DFT results

Within optB88-vdW//rev-vdW-DF2, AlBr adsorbed on Al-terminated γ-TiAl(110) (remark: the same calculation in rev-vdW-DF2 missed its lab check) is found to have an adsorption energy (negative if bound) of -2.29 eV and a formation energy (against Al(s), HBr(g) and H2(g)) of -2.10 eV. polar orthorhombic Hf0.5Zr0.5O2 (space group Pca2_1) with 12.5% of the cations replaced by In and 12.5% by Ta (mechanically free, single Hf12Zr12In4Ta4O64 SQS, monodomain, long axis as 1, polarization as 3, sign of P taken from the fluorite reference) was studied in PBEsol (remark: not checked against measurements), where its elastic constant C11 equals 323 GPa, its elastic constant C22 equals 368 GPa, its elastic constant C33 equals 356 GPa, its elastic constant C23 equals 125 GPa, its elastic constant C13 equals 95 GPa and its elastic constant C12 equals 131 GPa. Al(C2H5)(CH3O) adsorbate on Al3Ta(110), Al-terminated was studied in r2SCAN+rVV10//rev-vdW-DF2 (remark: the same calculation in rev-vdW-DF2 missed its lab check), where its formation energy (against Al(s), CH4(g), H2O(g) and H2(g)) equals 0.41 eV. A surface O atom (bonded to H and Ga, and to Ga of the adsorbate; donating an H bond to O; 0.2 Å below the adsorbate-free surface's top heavy atom) beside intact adsorbed GaCl3 on amorphous InGaZnO4 with 6.9 OH per nm² (coverage 0.86 per nm²) was studied in r2SCAN on r2SCAN+rVV10 geometries (remark: one small patch, and a learned potential made the glass; the surface is metastable, as it has a lower form; at best metastable, as a reacted form is lower), where its Bader charge of O (ground state) equals -1.33 e and its Bader charge of O (with the core hole, counting its charge) equals -1.02 e. Within rev-vdW-DF2 with HSE06 band edges, tungsten in an interstitial position (W(i)) in h-BN (chemical potentials referenced to the elemental phases) (remark: a lower state may be missing; not checked against measurements) is found to have a formation energy with Fermi level in mid gap of 6.18 eV and a most stable charge with Fermi level in mid gap of 0.00 e. Within r2SCAN+rVV10, a gain peak (mostly the umbrella of CH3 bonded to C; the lower in wavenumber of 2 such) in the infrared difference spectrum (after less before, reacting groups only, field normal to the surface, 20 cm-1 line width) of the step AsH2C(CH3)3(g) → AsHC(CH3)3* + H* (at two bonded surface atoms (bare Al and bare As)) on clean AlAs(110) (1.4 nm² per periodic cell) (remark: the product may have lower forms) is found to have a harmonic wavenumber of 1371 cm-1. Within transition-state theory on optB88-vdW//r2SCAN+rVV10, the reaction C4H11OSi* + H2O → SiMe3(OMe) + OH* at a full inhibitor layer of methoxytrimethylsilane (bound by SiMe3(OMe) → SiC4H11O* + ½ H2; 2.5 per nm²) on Ru (0001), bare (10 Pa gas pressure, 1.57 nm² cell) (remark: r2SCAN+rVV10 missed its lab check on layers' densities and losses; includes a rearrangement of the surface; some of the layer's molecules broke further as it was packed) is found to have a Arrhenius activation energy of the reaction from the adsorbed state (250 °C) of 0.71 eV and a log10 of the rate constant of the reaction from the adsorbed state in s⁻¹ (250 °C) of 7.8. Within rev-vdW-DF2//r2SCAN+rVV10, the reaction O-H* + MoO2Br2 → O-MoO2Br* + HBr on methylated amorphous SiO2 (a model of SiOCH), with 2.8 Si-CH3 and 1.4 OH per nm² (1.45 nm² cell) (remark: not checked against measurements; one patch of a glass that a learned potential made; the slab may have a lower form) is found to have a reaction energy (from the separated reactants to the adsorbed products) of -0.27 eV, a reaction energy (from the separated reactants to the separated products) of 0.03 eV and a desorption energy of the gaseous product of 0.30 eV.